| compound | space group | case | functional | remark | result |
|---|---|---|---|---|---|
| cubic GaSb | F-43m, cubic | slip by 1/6[11-2] on the (111) plane, in the glide set, under 3% tensile strain along the plane's normal, counting the work against that constant stress | HSE06 on r²SCAN geometries | not checked against measurements; the cell has little or no gap | unstable SFE with out-of-plane relaxation only 1036 mJ/m²; GSFE at full slip (normal relaxation only) 43.4 mJ/m² |
| B2 LuAu | Pm-3m, cubic | r2SCAN structure | r²SCAN+SOC | - | resistivity–mean free path product, constant-λ approximation 11.3 ×10⁻¹⁶ Ω m² |
| α-quartz SiO2(0001) with 9.7 geminal silanols per nm² | - | ordered monolayer of the silanetriol C2H8O3Si (O-H* + R-Si(OH)3 → O-Si(OH)2R* + H2O, R = ethyl) | r²SCAN+rVV10 on rev-vdW-DF2 geometries | this kind of calculation missed its lab check; the silanes aren't cross-linked | preferred areal density based on per-molecule energy (3.25 versus 4.87) 3.25 molecules/nm² |
| bare C54-TiSi2(001) versus amorphous SiO2 with 4.1 OH per nm² | - | initial uptake of MoCl5 after the inhibitor butanal (100 Pa; a full layer wherever it stays), precursor at 10 Pa | transition-state theory on r²SCAN+rVV10 (no better than guessing on published processes) | this method missed its lab check on sticking probabilities; first steps on ideal surfaces, not a film's selectivity; one patch of a glass that a learned potential made; the slab has a lower form; this approach missed its lab check on selectivity | base-10 logarithm of the TiSi2(001)-to-SiO2 uptake rate ratio at 250 °C 1.0 |
| Si(100)-(2×1), with one Cl on each dimer atom | - | etch step (*Ge)2SiCl2 + Cl2(g) → (*Ge)SiCl3 + *GeCl (Cl2 breaking the Si-Ge back bond; once the site has reacted with 1 Cl2; Ge in place of two of the site's Si neighbours), 1.18 nm² cell | HSE06-D3(BJ)//r²SCAN+rVV10 | r2SCAN+rVV10 missed its lab check on barriers; a lower path may exist; includes the strain of a crowded layer | E(TS) − E(adsorbed state) 0.59 eV; energy of the TS referenced to the separated reactants 0.41 eV; reverse barrier 2.87 eV; overall activation energy, taken as the largest climb from any state to a later one 0.59 eV |
| 3C-SiC | - | rhodium on the carbon site | DD-RSH-CAM | - | Rh–Si nearest-neighbour bond length for charge +1 2.17 Å; Rh off-site displacement, q = +1 0.00 Å; Rh–Si nearest-neighbour bond length for charge 0 2.20 Å; Rh off-site displacement, q = 0 0.42 Å |
| amorphous InZnO_x (In/Zn = 1/2) | - | O atom (neighbours Zn at 2.03 Å (which has 5 O), In at 2.15 Å (6 O), Zn at 2.17 Å (5 O), In at 2.20 Å (5 O); 2.46 Å from the defect) at interstitial H (charge 0; as H on metal; nearest metals Zn at 2.2 Å, In at 2.5 Å, In at 2.6 Å, In at 2.9 Å and Zn at 3.0 Å) | r2SCAN | a learned potential made the glass; the structure isn't a minimum in HSE06; this form is never the stable one in HSE06 | ¹⁷O isotropic hyperfine coupling constant -14.3 MHz; smallest-magnitude ¹⁷O A-tensor principal component -0.3 MHz; ¹⁷O hyperfine principal value (intermediate in magnitude) -0.5 MHz; principal ¹⁷O hyperfine coupling constant of largest magnitude -42.1 MHz |
| clean (110) surface of tungsten | - | reaction MoOCl4 → MoOCl3* + Cl* at a full inhibitor layer of acetylacetone (enol) (bound by Hacac → C5H7O2* + ½ H2; 2.7 per nm²), less one molecule per cell,, 1.48 nm² cell, gas at 10 Pa | transition-state theory on optB88-vdW//r²SCAN+rVV10 | not checked against measurements; with estimated vibrations | log10 of the rate constant from the adsorbed state in s⁻¹ at 400 °C 5.3 |